Computed values

We ran hybrid DFT (HSE06) on As₄S in C2/c and found that its calculated bandgap energy is 0.44 eV.
When In₂PaF₇ in C2/c is calculated with hybrid DFT (HSE06), the calculated bandgap energy is 2.72 eV.
When caesium magnesium fluoride (CsMgF₃) in P6₃/mmc is calculated with r2SCAN0, the calculated bandgap energy is 10.33 eV.
We ran DFT (r2SCAN) on CsPdPb in P4/nmm and found that its calculated bandgap energy is 0.00 eV.
When RbU₂O₆ in Ima2 is calculated with hybrid DFT (HSE06), the calculated bandgap energy is 2.89 eV.
We ran hybrid DFT (HSE06) on NaLu2NbO6 in Pnnm and found that its calculated bandgap energy is 4.93 eV.
When AuAsF₆ in R3̄m is calculated with hybrid DFT (HSE06), the calculated bandgap energy is 3.03 eV.
When Rb2Al2H3 in C2/m (start: r²SCAN) is calculated with GW (G₀W₀@r2SCAN), the calculated bandgap energy is 1.34 eV.